amorphous InGaZnO4 of low density (5.53 g/cm³), O atom (bonded to 2 Ga and 1 Zn; 2.56 Å from the defect) at an O vacancy holding two H (charge 0; as two H on metals; the missing O was bonded to 3 In and 1 Ga; nearest metals Ga at 1.9 Å, In at 2.3 Å, In at 2.4 Å, In at 2.8 Å and In at 3.6 Å) | r²SCAN (remark: not checked against measurements; a learned potential made the glass; includes a lasting rearrangement of the glass; with the core hole its sign may differ) | initial-state O 1s binding-energy shift (relative to its element's mean in the defect-free film) -0.01 eV | initial-state O 1s binding-energy shift (relative to the same atom without the defect) -0.27 eV
Ru in P6$_3$/mmc, uniaxial deformation normal to the (10-10) planes, Poisson effect suppressed | r²SCAN | lowest phonon frequency (over a small supercell's wavevectors without the translations, negative if imaginary, at 9% tensile strain) 2.60 THz | lowest phonon frequency (over a small supercell's wavevectors without the translations, negative if imaginary, at 12% tensile strain) 1.36 THz
three-coordinated Si dangling-bond site (neighbours: two Si, one O) near the interface of Al-doped HfO$_2$/SiO$_2$ on a Si(001) substrate, distance from interface 4 0.5 Å, within Si, underside (001) face adjoining SiO$_2$ | HSE06 (remark: one site in one model; this method failed its lab check) | effective correlation energy U (charge 0) 0.85 eV
amorphous-phase Ga$_2$O$_3$, O atom (bonded to 4 Ga; to 3 Ga without the defect; 2.31 Å from the defect) at an O vacancy holding one H (charge +1; as H on metal; the missing O was bonded to 3 Ga; nearest metals Ga at 1.8 Å, Ga at 2.0 Å, Ga at 2.3 Å, Ga at 3.1 Å and Ga at 3.2 Å) | r²SCAN (remark: such values missed their lab check; a learned potential made the glass) | quadrupole coupling C_Q of ¹⁷O 3.36 MHz | field-gradient asymmetry η 0.80
Cu in Fm-3m, Zr_Cu at the (111) CTB | RPBE on r²SCAN geometries (remark: not checked against measurements) | segregation energy (on the site nearest the fault plane, negative if bound) 0.005 eV | segregation energy (on the lowest site near the fault, negative if bound) -0.017 eV
reaction Ni(iPr-amd)* → Ni(CH3CH(CH3)NC(CH2)NCH(CH3)CH3)* + H* on Ni/Si-terminated NiSi(111), iPr-amd: N,N'-diisopropylacetamidinate | rev-vdW-DF2 (remark: this method missed its lab check) | activation barrier from the adsorbed reactant 1.56 eV
GaN(0001) with three OH and one H$_2$O per four surface Ga atoms (one adsorbate on each), band of the O-H stretch of weakly hydrogen-bonded OH bonded to Ga (5 modes per cell), cell covering 1.0 square nanometres | rev-vdW-DF2 (remark: not checked against measurements; the slab has an unscreened polarization field) | infrared intensity (per cell, field normal to the surface) 28 km/mol
isolated Ni_ad on H:Si(100)-(2×1) (one Si–H bond per dimer atom) | PBEsol (remark: the same calculation in r2SCAN+rVV10 missed its lab check on metal adatoms; the adatom is metastable, as it's lower once it enters or rearranges the surface; it lies within the top layers, so is no ordinary adatom) | adsorption energy from the free atom (negative if bound) -5.031 eV
polar orthorhombic (Pca21) HfO2 with Cd on 3.12% of the cation sites and compensating vacancies on 1.56% of the O sites, stress-free, one quasi-random Hf31CdO63 cell, uniform polarization reversal through the tetragonal structure | r²SCAN+rVV10 (remark: this method missed its lab check; real films switch at far lower fields) | intrinsic coercive field from the path's steepest slope (forward) 16.4 MV/cm | intrinsic coercive field from the path's steepest slope (backward) 13.9 MV/cm
Ni1 Si2 in Fm-3m, free-standing [100] nanowire (d = 1.21 nm), 48-atom Ni$_{16}$Si$_{32}$ repeat unit | RPBE on rescaled r²SCAN geometries (remark: not checked against measurements) | excess energy over the bulk crystal (0 K) 0.320 eV/atom | excess energy per nominal surface area (0 K) 1.16 J/m²
decomposition of surface-bound W(CH$_2$)(CH$_3$)$_5$ to surface-bound W(CH$_3$)$_5$ and CH$_2$ on silicon-terminated tetragonal WSi$_2$(112) | optB88-vdW//rev-vdW-DF2 (remark: the same calculation in rev-vdW-DF2 missed its lab check; the surface itself rearranges; the barrier may be far too high, as the path may not begin at the reactant's lowest pose; no saddle, as the path falls straight to the products) | energy of the proposed path's top above the adsorbed reactant 0.43 eV
reactant complex of the gas-phase ligand exchange Rh(cod)Cp + AlH3 → RhH(cod) + AlH2Cp, singlet; cod: 1,5-cyclooctadiene | PW6B95-D3(BJ)//ωB97X-D3(BJ) (remark: not checked against measurements) | enthalpy at 298 K relative to the separated reactants -61.9 kJ/mol
C54-TiSi$_2$(111) slab with one Rh atom substituted at the Ti site 4.7 Å below its Si-terminated surface, lattice parameters a < b < c | rev-vdW-DF2 (remark: the clean surface is partly reconstructed) | height of Rh above the clean surface's top atoms -4.77 Å | displacement of Rh from the lattice site 0.08 Å | distance from Rh to the nearest Si 2.51 Å | Bader charge of Rh -0.76 e | largest displacement of a host atom 0.16 Å
bare TiN(100) surface, reaction [C2H6N]* + Ru(tmm)(CO)3 → [C2H6N]Ru(tmm)(CO)2* + CO (Ru(tmm)(CO)3 = tricarbonyl(trimethylenemethane)ruthenium) at a full inhibitor layer of bis(dimethylamino)dimethylsilane (bound by SiMe2(NMe2)2 → SiC4H12N* + C2H6N*; 1.1 per nm²), 1.78 nm² surface unit cell, gas-phase pressure of 10 Pa | transition-state theory on optB88-vdW//r²SCAN+rVV10 (remark: not checked against measurements; its electronic state is in doubt; other bonds change too; with estimated vibrations) | log10 of the net rate per site in s⁻¹, ignoring competing reactions (150 °C) -17.9 | log10 of the net rate per site in s⁻¹, ignoring competing reactions (250 °C) -14.4 | log10 of the net rate per site in s⁻¹, ignoring competing reactions (350 °C) -12.0
AsH$_3$ adsorbed on Ir(111)-(2×2)-O with 0.25 ML O in fcc hollows, molecular adsorption, coverage 0.98 nm⁻² | vdW-DF2 (remark: not checked against measurements) | adsorption energy (negative if bound) -0.99 eV
decomposition of adsorbed CNH$_2$ to adsorbed NH$_2$ and adsorbed atomic carbon on the Co(0001) surface | RPBE//rev-vdW-DF2 (remark: not checked against measurements) | reaction energy (each species adsorbed separately) 0.66 eV
SiC (4H polytype, (0001) surface, each top Si singly H-terminated), etch step (*C)3SiH + NF2(g) → (*C)3Si• + NHF2(g) (NF2• taking H), computational cell spanning 0.98 nm² in the surface plane | transition-state theory on HSE06-D3(BJ)//r²SCAN+rVV10 with a CCSD(T) cluster correction (remark: this method missed its lab check on barriers; on the hexagonally stacked one of this polytype's two terraces; semilocal DFT tends to lower or remove radicals' barriers; the products lie above the transition state) | log10 of the rate of crossing the barrier in s⁻¹ (from the gas at 1 Torr, per free site, 25 °C) -13.0 | log10 of the rate of crossing the barrier in s⁻¹ (from the gas at 1 Torr, per free site, 250 °C) -6.3 | log10 of the rate of crossing the barrier in s⁻¹ (from the gas at 1 Torr, per free site, 600 °C) -2.5 | log10 of the rate constant of crossing the barrier in s⁻¹ (from the adsorbed state, 25 °C) -4.3
α-cristobalite SiO$_2$ (101) with silanol number α$_{OH}$ = 4.9 nm⁻² (single silanols), surface O atom (bonded to Si, and to Hf of the adsorbate; 0.3 Å below the adsorbate-free surface's top heavy atom) beside the adsorbed product of the step O-HfCl3* + tBuOH → O-HfCl2(OtBu)* + HCl (earlier: HfCl4 binds at O-H and loses Cl as HCl), adsorbate coverage of 0.61 per nm² | r²SCAN+rVV10 (remark: the product may have lower forms) | bond length O-Si 1.61 Å | bond length O-Hf (to the adsorbate) 1.93 Å
Al at the coincidence-site-lattice interface Cu(111)/bcc Ta(110), area per solute 0.78 nm², surface cell ratio 14:10, relative rotation 10.2°, residual Ta strain 3.1% / -2.7% | RPBE (remark: the same calculation in r2SCAN missed its lab check; an idealized interface, with no sites tried inside the Ta; the conductor would break within itself first) | Rice-Wang change in the work of separation per solute atom (negative if embrittling) (solute on the Cu fracture surface) 0.09 eV
the gas-phase dissociative electron attachment e⁻ + HfMe2 → HfMe⁻ + CH3 | CCSD(T)//ωB97X-D3(BJ) (remark: not checked against measurements; the spin-orbit correction may lower a closed shell slightly too much) | thermochemical threshold energy at 0 K 2.93 eV
HfO2 in Pca21, Ti migration by the vacancy mechanism, path: the lowest for long-range travel along one line, on Hf's site, paired with a vacancy of Hf, charge -4 | PBEsol (remark: a rival form or path lies close; not checked against measurements) | lowest principal value of the saddle's elastic dipole less the ground state's orientation average (positive if it expands the crystal) -13.1 eV | middle principal value of the saddle's elastic dipole less the ground state's orientation average (positive if it expands the crystal) -11.4 eV | highest principal value of the saddle's elastic dipole less the ground state's orientation average (positive if it expands the crystal) 7.3 eV
amorphous multicomponent oxide with In, Ga and Zn cations in a mole ratio of 1:1:2, O atom (bonded to 1 In and 2 Ga at 1.84 to 2.20 Å), defect-free, melt-quenched sample 5 | HSE06 on r²SCAN geometries (remark: such values missed their lab check; a learned potential made the glass) | quadrupole coupling C_Q of ¹⁷O 5.39 MHz
dissociative ionization of gaseous W(CF$_3$)F$_5$ to WF$_5$⁺ + CF$_3$ + 2e⁻ by electron impact | PBE0-D3(BJ)//ωB97X-D3(BJ) (remark: not checked against measurements) | thermochemical threshold energy at 0 K 10.68 eV
ordered Hf$_{0.5}$Zr$_{0.5}$O$_2$ in Pc, F–N complex (F$_\text{O}$–N$_\text{O}$), atomically ordered alloy, global-minimum geometry for each charge state q | DD-r²SCAN (remark: not checked against measurements) | relaxation volume (charge +2, Fermi level at the valence band top) 5.4 Å³ | relaxation volume (charge +2, Fermi level at the conduction band bottom) 9.7 Å³ | slope of the formation energy with tensile biaxial strain in the (001) plane (charge +2, Fermi level at the valence band top) -71 meV/% | slope of the formation energy with tensile strain under uniaxial stress along [100] (charge +2, Fermi level at the valence band top) -5 meV/%
entrance-channel complex of Si(OCH$_3$)$_3$(CH$_2$CH$_2$CH$_3$)(g) + Si(OH)(OSiH$_3$)$_3$(g) → Si(OCH$_3$)$_2$(CH$_2$CH$_2$CH$_3$)(OSi(OSiH$_3$)$_3$)(g) + CH$_3$OH(g), singlet; second reactant: a molecular model of a lone silanol; surface modeled: silica | ωB97X-D3(BJ) | H-O distance (bond that the reaction forms) 1.79 Å | H-O Mayer bond order (bond that the reaction forms) 0.05
yttrium-doped Hf$_{0.5}$Zr$_{0.5}$O$_2$ in the polar Pca2_1 phase, Y on 6.25% of cation sites with compensating V_O on 1.56% of O sites, epitaxially strained to the (001) plane of the polar phase at 0% biaxial strain, in its own lowest-energy orientation, single Hf$_{15}$Zr$_{15}$Y$_2$O$_{63}$ SQS | r²SCAN+rVV10 | effective coordination number of Y 6.4 | mean bond length of Y 2.257 Å | effective coordination number of Hf 6.7 | mean bond length of Hf 2.131 Å | effective coordination number of Zr 6.6 | mean bond length of Zr 2.142 Å
aluminum interstitial embedded in the layer of an unsupported 2H-WSe$_2$ monolayer | rev-vdW-DF2 (remark: the same atoms are lower as another defect; such values missed their lab check) | transition level above valence band (+1/0) 0.09 eV | transition level below conduction band (+1/0) 1.51 eV | transition level relative to the vacuum level (+1/0) -5.22 eV | transition level above valence band (0/-1) 0.98 eV | transition level below conduction band (0/-1) 0.62 eV | transition level relative to the vacuum level (0/-1) -4.33 eV
porous OSG (SiCOH) with CH3/Si = 2/3 (Si$_{27}$C$_{18}$O$_{45}$H$_{54}$ cell), one Cl2 molecule, in the limiting constriction of one cell, whose centre lies 2.77 Å from the nearest atom of the undistorted network, shortest contact 2.62 Å for Cl···H | r²SCAN+rVV10 (remark: the glass is a bond-switching model; for the intact gas, which may also react with the glass; a lower path may be missing; the top is approximate, as no saddle converged) | length of the hop over the barrier 5.5 Å | largest net move of an atom of the glass in the hop over the barrier 0.3 Å | barrier of that single hop from its shallower side (at coarser settings) 0.13 eV | barrier of that single hop from its deeper side (at coarser settings) 0.17 eV
W impurity at the Σ5 (310)[001] symmetric tilt grain boundary in face-centered cubic Rh, solute swapped for a Rh atom 0.6 Å from the plane of the boundary, one per 0.91 nm² of boundary area | r²SCAN (remark: this method missed its lab check) | segregation energy from a substitutional site in bulk Rh (negative if bound) 0.24 eV
bare Mo(110), C atom (bonded to 3 H and Si; one of 4 alike) of intact adsorbed SiMe3(NHSiMe3), coverage 0.89 per nm² | r²SCAN on r²SCAN+rVV10 geometries | Bader charge of C (ground state) -0.79 e | range of the initial-state C 1s shifts over the like atoms (highest less lowest) 0.20 eV
Ba3 Pb5 in Cmcm, r²SCAN meta-GGA geometry, axes labelled c, a, b from longest to shortest | PBEsol | ballistic conductance per area (across the (001) plane) 0.196 ×10¹⁵ S/m² | ballistic conductance per area (across the (100) plane) 0.173 ×10¹⁵ S/m² | ballistic conductance per area (across the (010) plane) 0.205 ×10¹⁵ S/m² | ballistic conductance per area (across the (110) plane) 0.200 ×10¹⁵ S/m² | ballistic conductance per area (across the (101) plane) 0.181 ×10¹⁵ S/m² | ballistic conductance per area (across the (011) plane) 0.206 ×10¹⁵ S/m²
H/Ge(111), reaction Si2H6(g) + H* → SiH3* + SiH4(g) (exchange with a surface group; the molecule's Si atom gives one of its own H atoms to the leaving group, and takes the surface's) at a surface Ge atom, cell cross-section 1.25 nm² parallel to the surface | HSE06-D3(BJ)//r²SCAN+rVV10 (remark: not checked against measurements; a higher saddle may lie on the way) | activation barrier (from the adsorbed state) 1.69 eV | transition-state energy (relative to the separated reactants) 1.35 eV | reverse barrier (from the adsorbed products) 2.11 eV | overall barrier (largest rise from any state to a later one, desorption included) 1.69 eV